Simulation summary

amorphous-phase InGaZnO4, O atom (of a hydroxyl; neighbours Zn at 1.96 Å (which has 4 O), Zn at 2.14 Å (5 O), Ga at 2.30 Å (6 O); H at 0.983 Å; 0.98 Å from the defect) at interstitial H (charge +1; as a hydroxyl; nearest metals Ga at 2.5 Å, Zn at 2.5 Å, Zn at 2.7 Å, Ga at 2.8 Å and Ga at 3.0 Å), broadening of 1 eV, energy axis shifted so the ZnO peak matches experiment by r2SCAN with a full core hole (remark: not checked against measurements; a learned potential made the glass; includes a lasting rearrangement of the glass) => peak cross-section of the O K-edge absorption (the only peak) 1.32 Mb